Simulation summary

Q: What does TASK give for an O monovacancy close to the am-Al$_{2}$O$_{3}$/beta-Ga$_{2}$O$_{3}$($\bar{2}$01) heterointerface (3.4 Å into the amorphous Al2O3 from interface 2, at a site bonded to 3 Al) (remark: one site in one model; a metastable level in HSE06; the same calculation in HSE06 missed its lab check)?
A: The E(+1/0) − E$_{V}$(β-Ga$_{2}$O$_{3}$) is 3.00 eV.